{"compound": "HfMoTa2Si4", "space_group": "Pmmm", "method": "rMS-RPBEl", "remark": "doubtful: it includes the strain energy of another functional's geometry", "E_f [eV/atom]": -0.20}
{"compound": "RuCo₄Ni₅", "space_group": "P3m1", "method": "PET-OMat-S (machine-learned potential)", "E_f [eV/atom]": 0.06}
{"compound": "Ti₂NbPt", "space_group": "Ama2", "method": "PBEsol", "E_f [eV/atom]": -0.63}
{"compound": "Sr2Ni3Sb4", "space_group": "P-4m2", "method": "WC", "remark": "doubtful: it includes the strain energy of another functional's geometry", "E_f [eV/atom]": -0.56}
{"compound": "Ag₂TeBr₆", "space_group": "R3̄", "method": "MACE-MPA-0+D3(BJ) (machine-learned potential)", "E_f [eV/atom]": -0.62}
{"compound": "W2Rh4CuNi", "space_group": "P4/nmm", "method": "r2SCAN", "E_f [eV/atom]": -0.17}
{"compound": "Sc₃Ga", "space_group": "P6₃/mmc", "method": "HSE06", "remark": "doubtful: it includes the strain energy of another functional's geometry", "E_f [eV/atom]": -0.36}
{"compound": "Ga4AsBi3", "space_group": "P-43m", "method": "PET-MAD-S 1.6 (machine-learned potential)", "E_f [eV/atom]": -0.09}
{"compound": "PtTaCl₆", "space_group": "C2/m", "method": "rev-vdW-DF2", "E_f [eV/atom]": -1.01}
{"compound": "Rh₂Al₂Sn", "space_group": "P3̄m1", "method": "RPA@r2SCAN", "E_f [eV/atom]": -0.67}
{"compound": "TaCoNi₂", "space_group": "P4/mmm", "method": "RPA@PBEsol", "remark": "doubtful: it includes the strain energy of another functional's geometry", "E_f [eV/atom]": -0.26}
{"compound": "K2AgCoCl6", "space_group": "P-3m1", "method": "WC", "remark": "doubtful: it includes the strain energy of another functional's geometry", "E_f [eV/atom]": -1.16}
{"compound": "Cs₂TiI₆", "space_group": "Fm3̄m", "method": "N12", "E_f [eV/atom]": -1.09}
{"compound": "Na₅InF₈", "space_group": "R3̄m", "system": "initialized in the C2/m phase", "method": "PET-MAD-S 1.6 (machine-learned potential)", "E_f [eV/atom]": -2.93}
{"compound": "Y₉Al₃SO₂", "space_group": "P3̄m1", "method": "PBEsol", "E_f [eV/atom]": -1.24}
{"compound": "La₂Pt", "space_group": "Pnma", "method": "PET-OMat-S (machine-learned potential)", "E_f [eV/atom]": -0.82}
{"compound": "NdCoB4", "space_group": "Pbam", "method": "PBE", "E_f [eV/atom]": -0.45}
{"compound": "C₁₁H₂₄Cl₆Ga₂Te₂", "space_group": "P1̄", "method": "TM", "remark": "doubtful: it includes the strain energy of another functional's geometry", "E_f [eV/atom]": -0.37}
{"compound": "H₈N₂ClF", "space_group": "F4̄3m", "method": "RPA@r2SCAN", "E_f [eV/atom]": -0.67}
{"compound": "PbZn₃Se₄", "space_group": "R3m", "method": "LDA", "remark": "doubtful: it includes the strain energy of another functional's geometry", "E_f [eV/atom]": -0.45}
{"compound": "Pb₃Hg₂S₄Te", "space_group": "Imm2", "method": "PBEsol", "remark": "doubtful: it relaxed to a cell whose proportions differ from the given one's by over 8%", "E_f [eV/atom]": -0.19}
{"compound": "PtIr3Ge2", "space_group": "P-6m2", "method": "N12", "E_f [eV/atom]": -0.18}
{"compound": "K2LiBi", "space_group": "Cmcm", "method": "WC", "E_f [eV/atom]": -0.49}
{"compound": "FeTe", "space_group": "P6₃/mmc", "method": "AM05", "E_f [eV/atom]": -0.01}